Calculated properties

Mg₄PtCu₃ in P4/mmm | DFT (PBEsol) | bulk elastic modulus 89 GPa
SnGeSeTe in R3m, +2% uniaxial strain parallel to [0001] | DFT-LDA | energy relative to the unstrained structure 1.289 meV atom⁻¹ | tension-positive uniaxial stress 0.771 GPa
Al₄ZrTi₂O₁₂ in R3̄ | r2SCAN meta-GGA | average electron effective mass 2.75 m0
quaternary Heusler CrFeCoGe in F-43m | DFT-LDA | cell volume per atom 11 Å^3/atom
Ni2AuZn in P4/mmm, at 7.5 GPa | DFT-LDA | cell volume per atom 12 Å^3/atom
Co2IrNi2Al5 in Amm2 | PET-OMat-S (machine-learned potential) (remark: without LO-TO splitting) | highest-frequency Γ mode without LO–TO splitting 392 cm⁻¹
Pt₂Pb₃ in P3̄m1 | HSE12s | theoretical Eg 0.0 eV
Li8SnSiO8 in Amm2 | DFT (PBEsol) (remark: doubtful) | harmonic mean of the directional hole effective masses 5.825 m0
RbCuGeF₆ in P312 | BEEF-vdW | cell volume per atom 18 Å^3/atom
Hf2SnS4Te2 in P3m1 | vdW-DF-C09 (remark: doubtful: it includes the strain energy of another functional's geometry) | formation energy -1.2 eV atom⁻¹
C4H5NO4Se in P-1, on the lattice of C4H5NO4S | DD-RSH-CAM | theoretical Eg 5.7 eV
aluminum oxybromide in Pmmn | DSH | theoretical minimum direct band gap 7.229 eV